DFT results

At the HSEsol level, a V_Cd[0] center in tetragonal Ca-Cu-Cd compound Ca5Cu2Cd (space group I4/mcm, No. 140) (32-atom simulation cell) shows a near-Fermi-level density of states (DOS, window half-width ≈ 0.4 eV) of 0.582 states/eV per atom.